Simulation summary

Compound; Symmetry; Case; Theory; Remark; Result
Sc-substituted GaN(0001) (one Sc at the closest equivalent top-layer position with no bond to the reaction site, surface otherwise H-covered); -; reaction NH2* + H* → NH3(g) (recombinative desorption) at two neighbouring top atoms (Ga-NH2 and Ga-H), 75% H coverage of the top-layer atoms, lateral cell area 1.05 nm²; HSE06-D3(BJ)//r2SCAN+rVV10; "r2SCAN+rVV10 missed its lab check on barriers; the surface rearranged as it relaxed"; "energy barrier 2.38 eV; reverse activation energy from the adsorbed products 0.34 eV; overall kinetic barrier for reaction and desorption (largest cumulative climb between any state and a later one) 3.07 eV"
InF3 in its bulk form; R-3c; etch reaction InF3(s) + HCOOH(g) → InF2(HCOO)(g) + HF(g); HSE06-D3(BJ)//r2SCAN+rVV10; only r2SCAN+rVV10 has a lab check's verdict; overall ΔE per removed atom 2.73 eV
a-InGaZnO4 at a low density of 4.75 g/cm³; -; 24 Ga atoms, no defects, quench #2; HSE06 on r2SCAN geometries; "such values missed their lab check; a learned potential made the glass"; mean abs(C_Q) of Ga-71 over all sites 19.4 MHz
Ge–O bond rupture in GeH3-OH on reaction with HF in aqueous medium; -; explicit solvation by 3 further H2O, 1 mol dm⁻³ etchant, by an associative mechanism; r2SCAN-D4/SMD//B3LYP-D4; "this method missed its lab check; no saddle was found, so a constrained structure stands in for it"; Gibbs free energy of TS3 (Ge-O bond cleavage) relative to the separated reactants at 25 °C 17.0 kJ mol⁻¹
the aqueous cleavage of the B-O bond of [B(OH)2F-OSiH3]⁻ (a cluster model of borosilicate glass) by H3PO4; -; 3 further explicit waters, etchant at 1 mol/L, dissociative path; PBE0-D3(BJ)/SMD//B3LYP-D4; "this method missed its lab check; the change with temperature is unreliable"; "lg(k/s⁻¹) per bond from Eyring theory at 80 °C and c(etchant) = 1 mol/L 7.3; lg(k/s⁻¹) per bond from Eyring theory at 160 °C and c(etchant) = 1 mol/L 6.5"
clean Ru(0001); -; "reaction HfCp(NMe2)3 → C11H22HfN3* + H* (by C-H scission; HfCp(NMe2)3 = (cyclopentadienyl)tris(dimethylamido)hafnium) at a full inhibitor layer of 1,2,4-triazole (bound by triazole → C2H3N3*; 3.8 per nm²), lateral cell area 1.57 nm², under 10 Pa of gas"; transition-state theory on optB88-vdW//r2SCAN+rVV10; "not checked against measurements; with estimated vibrations"; "Arrhenius activation energy of the surface reaction starting from the adsorbed state at 250 °C 1.07 eV; common logarithm of the forward reaction rate coefficient (per second, from the adsorbed state) at 250 °C -2.0; log10 of the reverse rate constant in s⁻¹ at 250 °C 11.9; log10 γ (γ = reaction probability per collision) at 250 °C -11.7"
FSG (SiOF) with 7 at.% F (modeled as Si36F8O68); -; reaction Si-F + H2O → Si-OH + HF of one molecule with one Si-F bond, at one 1.58 Å Si–F bond selected for a low transition-state energy, attacked Si coordinated by 1 F and 3 O, leaving F by 1 Si; PBE0-D3(BJ) on r2SCAN+rVV10 geometries; "not checked against measurements; the glass is a bond-switching model"; pre-reaction complex (PRC) formation energy from the free gas molecule and the empty glass host 0.38 eV
gaseous GeH3(CF3); -; name: (trifluoromethyl)germane; binary-encounter-Bethe (BEB) theory on Hartree-Fock orbitals with an ωB97M-V threshold; not checked against measurements; "σ_ion (total, electron impact, 100 eV) 8.07 Å²; σ_ion (total, electron impact, 200 eV) 6.98 Å²; σ_ion (total, electron impact, 500 eV) 4.42 Å²; σ_ion (total, electron impact, 1000 eV) 2.77 Å²"
the aqueous oxidation of the Si-Si bond of Si(OH)3-SiH3 (a cluster model of silicon) by H2O2; -; 1 further explicit water, etchant at 1 mol/L, an alternative to the lowest path found, one-step oxidation; PBE0-D3(BJ)/SMD//B3LYP-D4; this method missed its lab check; ΔG‡ at 25 °C (maximum rise in G from the reactants or any prior minimum) 116.8 kJ mol⁻¹
isolated neutral Ar–As diatomic system; -; lowest state identified, atoms colliding head-on, vs. initial relative kinetic energy; scalar-relativistic PBE0; not checked against measurements; "classical turning point at 1 eV 2.507 angstrom; classical turning point at 3 eV 2.003 angstrom; classical turning point at 10 eV 1.606 angstrom; classical turning point at 30 eV 1.320 angstrom; classical turning point at 100 eV 1.022 angstrom; classical turning point at 300 eV 0.751 angstrom"
thermal ABC-type ALD of RhAl (A = Rh(CH2CHCH2)(CO)2, B = Al(CH3)2Cl, C = H2) on Al/Rh-terminated RhAl(110); -; doses: 10 Pa for 2 s then 100 Pa for 10 s then 100 Pa for 10 s, with 5 s purges; a mean-field microkinetic model on r2SCAN+rVV10//rev-vdW-DF2 (worse than guessing on published processes); "this model missed its lab check; the model has no sink for the precursor's carbon, so any that stays limits growth"; minimum ALD-window substrate temperature (50–400 °C scanned) 150 °C
atomic N adsorbed on chlorinated monoclinic HfO2(-111), with 2.3 terminal Cl and 6.9 bridging Cl per nm²; -; coverage 0.76 per nm²; RPBE-D3//r2SCAN+rVV10; "not checked against measurements; at best metastable, as a reacted form is lower in r2SCAN+rVV10"; "E_slab+ads − E_slab − E_ads,free -1.01 eV; adsorption energy relative to ½ N2 4.05 eV"
acetic acid adsorbed on bare α-MoO3(010); -; adsorbed without dissociation, 0.77/nm²; r2SCAN+rVV10; -; "shortest H···acceptor distance in an O-H···O hydrogen bond from the adsorbate 1.92 angstrom; largest change in C-O bond length on adsorption -0.020 angstrom; largest change in O-H bond length on adsorption 0.006 angstrom; largest C-C bond length change, adsorbed minus free molecule -0.002 angstrom"
Si4O5N2/Si(001); -; "Si atom (bonded to 3 O at 1.62 to 1.68 Å and 1 N at 1.75 Å; 4.4 Å from the defect's centre; 2.8 Å into the amorphous Si4O5N2 from the interface) at interstitial H (charge +1; 4.9 Å into the amorphous Si4O5N2 from the interface) in a stack"; PBEsol ΔSCF on HSE06 geometries; "atoms' shifts narrowly missed their lab check; one small model of the interface; the frozen core made Si's shifts 12% too large in test molecules"; "EB(Si 2p, with defect) − EB(Si 2p, same atom without defect) 0.39 eV; initial-state component of the Si 2p CLS vs. the same atom in the defect-free cell 0.39 eV; core-hole screening contribution to the Si 2p shift with respect to the same atom in the absence of the defect 0.00 eV"
first transition state for Ga–As bond cleavage in GaCl2(H2O)-AsH2 (GaAs cluster model) by H3PO4 in water; -; "3 further explicit waters, etchant at 1 mol/L, a path on which the metal first binds the new group; at this point: Ga-O forms"; ωB97M-V/SMD//B3LYP-D4; -; "WBI of the Ga–As bond to the leaving group 0.97; central Ga atomic charge (IAO) 0.73 e; leaving As atom charge (IAO) -0.09 e; Ga-O Wiberg bond order (forming bond) 0.22"
α-cristobalite SiO2(101) slab bearing 4.9 single silanols (≡Si-OH) per square nanometer of surface; -; "band of the C-C stretch of CH bonded to two C and Hf (mixed with the bend of CH bonded to two C and Hf; the 2nd highest in wavenumber of 3 such; 6 modes per cell) at the reacting site after the step O-H* + Hf(MeCp)2Me(OMe) → O-Hf(MeCp)2(OMe)* + CH4, A_cell = 1.6 nm²"; DFT (PBEsol); "not checked against measurements; the product may have lower forms"; per-cell infrared absorption intensity for light polarized normal to the surface 5.8 km/mol
a-Al2O3/SnO(001); -; "O atom (bonded to 3 Al at 1.79 to 1.99 Å; 1.6 Å into the amorphous Al2O3 from the interface) in a stack"; HSE06 ΔSCF on HSE06+D3(BJ) geometries; "atoms' shifts narrowly missed their lab check; one small model of the interface; includes this model's interface dipole"; O 1s core-level shift with respect to the mean binding energy in the SnO interior 1.05 eV
bixbyite indium sesquioxide; -; Hg_{In}, charge +1, on the In site with 6 O at 2.13 to 2.23 Å, atom: In with 6 O at 2.11 to 2.27 Å, 3.4 Å from the defect; r2SCAN meta-GGA; -; "ground-state partial charge on indium from Bader analysis 1.93 e; shift in the QTAIM atomic charge of In from its value in the defect-free crystal 0.00 e"
gas-phase reaction GaH2(iBu) → GaH + isobutane; -; -; transition-state theory on PBE0-D3(BJ); not checked against measurements; "log10 of the HPL rate constant k∞ in s⁻¹ at 200 °C -14.7; log10 of the HPL rate constant k∞ in s⁻¹ at 300 °C -9.7; log10 of the HPL rate constant k∞ in s⁻¹ at 400 °C -6.3"
rutile SnO2; P42/mnm; V on Sn's site, charge +1, no free-carrier scattering, 1e20 defects/cm³; PBEsol (partly with r2SCAN force constants) + T-matrix and Boltzmann transport; "the same calculation in r2SCAN missed its lab check on dopants that give free carriers; the defect's scattering is probably a little low; the change in the bonds probably reaches beyond the atoms calculated"; "mean phonon relaxation rate due to defect scattering at 1.5 THz 2.6 ns⁻¹; mean phonon relaxation rate due to defect scattering at 2 THz 35 ns⁻¹; mean phonon relaxation rate due to defect scattering at 3 THz 40 ns⁻¹; mean phonon relaxation rate due to defect scattering at 4 THz 46 ns⁻¹; mean phonon relaxation rate due to defect scattering at 6 THz 67 ns⁻¹; mean phonon relaxation rate due to defect scattering at 8 THz 150 ns⁻¹"
reaction CO* → C* + O* on Mo/Si-terminated tetragonal MoSi2(110); -; -; r2SCAN+rVV10//rev-vdW-DF2; not checked against measurements; ΔE of reaction with adsorbates at infinite separation -0.55 eV
an O vacancy in amorphous Ga-Zn oxide (Ga:Zn = 1:5); -; -; r2SCAN meta-GGA; "a learned potential made the glass; probably too shallow; leaves out levels buried in the valence band"; site-to-site standard deviation of the filled Kohn-Sham defect level, q = 0 0.28 eV
Al(N(CH3)2)2Cl* → Al(N(CH3)2)Cl* + N(CH3)2* on the Al/Ir-terminated IrAl(110) surface; -; -; RPBE//rev-vdW-DF2; -; "transition-state energy relative to the adsorbed reactant 0.79 eV; transition-state energy relative to the gas-phase reactant -0.53 eV"
the gas-phase ion-pair formation e⁻ + Ta(tBu)F4 → Ta(tBu)F3⁺ (rearranged) + F⁻ + e⁻; -; -; ωB97M-V//ωB97X-D3(BJ); not checked against measurements; thermochemical threshold Eth(0 K) 9.25 eV
the reaction SiI3CH3* → SiI2CH3* + I* on Mo(110); -; -; rev-vdW-DF2; "this method missed its lab check; it probably has a faster way to split; no saddle, as the path falls straight to the products; a reactant or product has no intact minimum; further bonds break past the saddle"; apparent activation energy along the proposed path, relative to the reactant in the gas phase -1.21 eV
gas-phase reaction SiH2Et2 → SiH2Et + Et; -; -; a collision-limit estimate on CCSD(T)//PBE0-D3(BJ); not checked against measurements; "log10 of the upper limit to the high-pressure-limit rate constant (s⁻¹) at 200 °C -19.2; log10 of the upper limit to the high-pressure-limit rate constant (s⁻¹) at 300 °C -12.3; log10 of the upper limit to the high-pressure-limit rate constant (s⁻¹) at 400 °C -7.5"
aluminum antimonide; F-43m; N_{i}; DD-RSH-CAM; -; "nearest-neighbor N-Al distance (charge state +1) 1.81 angstrom; nearest-neighbor N-Al distance (charge state 0) 1.80 angstrom; nearest-neighbor N-Al distance (charge state -1) 1.77 angstrom; nearest-neighbor N-Al distance (charge state -3) 1.90 angstrom"
O-site N dopant in amorphous InGaZnO (In/Ga/Zn = 3/1/2); -; Fermi level at the conduction-band minimum, relative to ½N2 and ½O2; r2SCAN meta-GGA; "a learned potential made the glass; not checked against measurements, and a related check on crystals missed; a single hole may be bound too weakly"; standard deviation of the defect formation energy across sites (q = 0) 0.12 eV
monoclinic (P21/c) ZrO2 where Y and Ce occupy 12.5% and 6.25% of the cation sites and compensating vacancies occupy 3.12% of the O sites; -; 0 GPa, Zr26Y4Ce2O62 quasirandom supercell, single configuration; DFT (PBEsol); "not checked against measurements; the polar phase is strongly distorted"; E − E_Pca2_1 -8.2 meV per formula unit
the gas-phase reaction BMe2(iPr) → BHMe2 + propene; -; -; CCSD(T)//PBE0-D3(BJ); the same calculation in ωB97M-V missed its lab check; single-step enthalpy barrier at 298 K 136.0 kJ mol⁻¹
antipolar orthorhombic (Pbca) ZrO2 with La on 12.5% of the cation sites and compensating vacancies on 3.12% of the O sites, with the dopants filling adjacent cation planes in turn, normal to the polar phase's a axis; -; stress-free, Zr28La4O62 cell; r2SCAN+rVV10; -; "Bader charge of La (average) 2.15 e; Bader charge of Zr (average) 2.68 e; Bader charge of O (average) -1.35 e"
isolated neutral O–Si diatomic system; -; energies in the center-of-mass system, classical scattering by the repulsive branch of the lowest state identified; scalar-relativistic r2SCAN; not checked against measurements; "transport cross section at 100 eV 2.03 Å²; transport cross section at 300 eV 1.06 Å²; transport cross section at 1000 eV 0.442 Å²; transport cross section at 3000 eV 0.174 Å²"